Computed values

1. GeS₂ in non-crystalline form, reaction S-S + CH3OH → S-OCH3 + H-S of one molecule with one S-S bond, at one 2.05 Å bond picked as typical, with the attacked S bonded to 1 S and 1 Ge, and the leaving S to 1 S and 1 Ge at an angle of 101° to the bond, with the molecule beside it, before it reacts: r²SCAN+rVV10 (remark: a learned potential made the glass) S···S separation between the attacked centre and the departing atom 2.06 Å, S···O separation of the attacked centre and the guest molecule's O 3.20 Å, interatomic distance between the reacting molecule's O and the migrating H 0.97 Å, distance between the leaving S and the transferred H 3.38 Å
2. Si, Au–Fe complex (Au_Si–Feᵢ), charge -1, spin 2, about Cs symmetry, nucleus: Si with 4 Si at 2.33 to 2.36 Å, 4.74 Å from the atom with the most spin, mean of 2 alike: DD-PBE0 on HSE06 geometries (remark: the ground state is unsure) net spin within the atom's Voronoi cell 0.047 electrons
3. Ce-substituted rutile GeO₂ (P42/mnm) ([Ce] = 7.5×10²⁰ cm⁻³, 2.08% of Ge sites), neutral dopant superlattice, lattice fixed at the undoped r2SCAN value, D2h site, without SOC: LAK on r²SCAN geometries (remark: not checked against measurements; another form is close in energy, and other methods may prefer it) impurity scattering potential for electrons (rms matrix element times cell volume) at q = 0.62 Å⁻¹ and 1.07 eV from the conduction band edge 39 eV Å³
4. the gas-phase dissociation PhCF3 → C7H4F3 (SMILES FC(F)(F)c1[c]cccc1) + H, parent molecule: trifluoromethylbenzene: CCSD(T)//ωB97X-D3(BJ) (remark: not checked against measurements) ΔE_diss(0 K) 4.86 eV
5. Sb on Mo's site in amorphous Mo2C, mean over sites: RPBE on r²SCAN geometries (remark: not checked against measurements; a learned potential made the glass) E_sub with μ_Sb and μ_Mo set to the bulk elements 1.55 eV
6. single V atom on freestanding h-BN monolayer with a 21.8° tilt grain boundary of pentagon-heptagon (5-7) pairs containing N-N bonds, where the adatom comes to rest from above, 2D periodic sheet model with 96 atoms: r²SCAN+rVV10 (remark: the cell has a second, opposite boundary) highest occupied level relative to vacuum on the atom side -3.17 eV, LUMO energy relative to the vacuum level on the atom's side -2.13 eV
7. amorphous Ga-Zn oxide (Ga:Zn = 1:2), Zn atom (bonded to 4 O; 3.67 Å from the defect) at an O vacancy with one H 3.8 Å away (charge -1; as H on metal; the missing O was bonded to 2 Ga and 1 Zn; the metals nearest to the vacant site are Zn at 1.7 Å, Ga at 1.8 Å, Zn at 2.1 Å, Zn at 2.4 Å and Zn at 2.8 Å): LAK on r²SCAN geometries (remark: such values missed their lab check; a learned potential made the glass; metals trap two of the electrons, and in HSE06 such forms are almost never as stable as charge +1) ⁶⁷Zn quadrupolar coupling constant C_Q -21.4 MHz
8. MgO (Fm-3m), Ga on Mg's site, net spin 0 μB at charge +1 and 1 μB at charge 0: HSE06 (remark: one charge is never the lowest (negative U); such energies were too low in their lab check) vertical optical transition energy for electron ionization at q = 0 2.44 eV, vertical optical emission energy, defect to valence band, charge 0 before capture 4.10 eV
9. a-InZnO (In:Zn = 5:1), O atom (bonded to 3 In and 1 Zn; 3.12 Å from the defect) at interstitial H (charge -1; as a hydroxyl; nearest metals Zn at 2.5 Å, Zn at 2.6 Å, In at 2.7 Å, In at 2.7 Å and In at 2.8 Å): HSE06 on r²SCAN geometries (remark: such values missed their lab check; a learned potential made the glass; it may ionize in a larger cell; metals trap two of the electrons, and in HSE06 such forms are almost never as stable as charge +1) oxygen-17 quadrupolar coupling C_Q 2.72 MHz
10. Ni₂Al₃ (P-3m1), free-standing 0.4 nm thick (11-20) film, 2-layer slab: RPBE on rescaled r²SCAN geometries DOS at EF 0.865 states/(eV atom)
11. reaction AlH3(N(CH3)3)* → AlH2(N(CH3)3)* + H* on Rh(111) precovered with 2.5 Me-amd per nm², 1.57 nm² cell, Me-amd: N,N'-dimethylacetamidinate: harmonic transition-state theory on optB88-vdW//rev-vdW-DF2 (remark: the same calculation in rev-vdW-DF2 missed its lab check on clean surfaces' barriers; it may split as it lands; may be too fast, as any rise to the separated fragments isn't counted) log10 of the forward rate coefficient in s⁻¹ at 200 °C 12.0, log10 of the forward rate coefficient in s⁻¹ at 300 °C 12.2, log10 of the forward rate coefficient in s⁻¹ at 400 °C 12.3
12. cubic BN, C–vacancy complex (C_B–Vac_B), charge +1, spin 3/2, about Cs symmetry, nucleus: N with 3 B at 1.52 to 1.53 Å, 2.81 Å from the atom with the most spin, mean of 2 alike: r²SCAN on HSE06 geometries (remark: in a test radical the isotropic part was over 25% off the all-electron value) isotropic ¹⁴N hfcc 21.7 MHz, ¹⁴N dipolar HFCC A_dip (A∥ = A_iso + 2A_dip) 11.3 MHz
13. amorphous SiO₂ with a free OH density of 1.4 nm⁻², etch step (*O)3Si(OH) + H2O(g) → (*O)2Si(OH)2 + *OH (H2O breaking the Si-O back bond, with a neighbouring group of the surface as the proton's relay), scission of the 1.63 Å bond at the Si with starting Si-O bonds of 1.62, 1.63, 1.65 and 1.66 Å, in-plane cell area 1.45 nm²: HSE06-D3(BJ)//r²SCAN+rVV10 (remark: one patch of a glass that a learned potential made; one site of one small amorphous model; the surface is metastable, as it has a lower form) calculated initial thin-slab band gap including surface states 6.90 eV, energy of the highest occupied state of the initial slab, referenced to vacuum -8.95 eV, E_LUMO − E_vac of the slab before reaction -2.05 eV
14. an extra In atom in amorphous HfO2, mean over cells' lowest sites: HSE06 on r²SCAN geometries (remark: not checked against measurements; a learned potential made the glass) (3+/+) transition level above the valence band 3.25 eV
15. Ga–O bond scission in Ga(OH)₂(H₂O)–OSn(OH)₃ (cluster model of In-, Ga-, Zn- or Sn-based oxides like IGZO or ITO) by HF in water, 3 extra explicit H2O, [etchant] = 1 M, incoming ligand coordinates to the metal first: B3LYP-D4/C-PCM (remark: this method missed its lab check; the metal has fewer neighbors than in many solids, so may react far more easily than its film; the metal may hold too few waters; ωB97M-V's barriers on metals are below measured ones; forms with a further bridge, which can be much lower, were left out) Gibbs energy change at 25 °C on going from the structure at the foot of the ωB97M-V barrier to the one at its top 31.9 kJ/mol
16. 2H-WS₂ (P6₃/mmc), Mo–H complex (Mo_W–Hᵢ), 2H polytype, at the measured lattice, charge -1, Cs symmetry, local vibrational mode: the highest of 4, mainly a stretch of S-H: r²SCAN (remark: rough, as the stretch pulls hard on its neighbours) ν_harm 1708 cm^-1, wavenumber ν̃ in the harmonic approximation for ²H on the defect's H site 1221 cm^-1, harmonic vibrational wavenumber after ³²S → ³⁴S substitution of one S atom 1.45 Å from the H of the defect 1707 cm^-1